Within r2SCAN, La_Sr in Sr2VNbO6 (space group C2/m, No. 12) (1 in 6) is found to have a D(E) averaged from about 0.4 eV below to about 0.4 eV above EF of 0.190 states/eV per atom, a spin polarization P close to the Fermi level of 91.57 %, a M_tot per cell of 7 μB and a maximum atom-resolved spin moment of 1.793 μB. Within r²SCAN+SOC, CaMgSb (space group I4/mmm) (remark: doubtful: it includes the strain energy of another functional's geometry) is found to have a ΔHf of -0.87 eV/atom. Within r2SCAN, Ga_Pd (q = 0) (site 1 of 5) in Pd12GaSb3 (space group P4/mmm, No. 123) (32-atom cell, from the pure elements) is found to have a defect formation energy of -0.08 eV. Pt substituting for Cu in Mg2CuGaS4 (space group I-42m) (1 in 5) was studied in GW (G0W0@r²SCAN) (remark: doubtful), where its theoretical widest band gap in the vicinity of the Fermi level equals 1.508 eV. Within PBEsol, PtNi6Zn2 (100) (space group C2/m, No. 12) (7.6 Å film) is found to have a D(E) averaged from about 0.2 eV below to about 0.2 eV above EF of 1.269 states/eV per atom, a spin polarization P close to the Fermi level of -63.76 % and a maximum atom-resolved spin moment of 0.673 μB. NbRh5 (100) (space group Cmmm, No. 65) (7.7 Å film) was studied in LDA (remark: doubtful: it includes the strain energy of another functional's geometry), where its surface energy γ equals 3.25 J/m2. Mg4La2PtAg (space group Amm2, No. 38) was studied in r2SCAN, where its lattice parameter a equals 8.306 Å, its b lattice parameter equals 4.461 Å and its lattice parameter c equals 10.52 Å. Ti2WAl9 (space group Fmmm, No. 69) was studied in r2SCAN, where its mean nearest-neighbour (NN) distance of tungsten for a coordination number of 12 equals 2.791 Å. Within MACE-MPA-0 (machine-learned potential), PbSn4Se5 (space group C2/m, No. 12) is found to have a lowest zone-centre optic mode frequency (negative when imaginary) of 33.40 cm^-1. Within rev-vdW-DF2, a (010) film of Y6N5F (about 10 Å thick ({110} on the underlying cubic axes)) is found to have a vacuum work function of 3.22 eV. Zn_Cd in cadmium diarsenide (space group I4122, No. 98) (1 in 8) was studied in r2SCAN, where its lattice parameter a equals 8.007 Å, its lattice parameter c equals 4.675 Å, its average distance from the dopant site to its 4 nearest neighbors equals 2.578 Å and its ΔV/V (per-atom volumes) equals -2.111 %. InAlTe3 (space group Cc) was studied in PBEsol+D3(BJ) (remark: doubtful: it includes the strain energy of another functional's geometry), where its ΔHf equals -0.23 eV/atom.